compound; space group; method; remark; ΔEf [eV atom⁻¹]
Al₉CoRuNb; R3; SOGGA; doubtful: it includes the strain energy of another functional's geometry; -0.3
Pd₄TiGe₃; I4/mmm; PBEsol; -; -0.4
CuCoTa₂; I4/mmm; LDA; doubtful: it includes the strain energy of another functional's geometry; 0.0
AlZnCo₂Ru₂Ti₂; P-4m2; r2SCAN; -; -0.5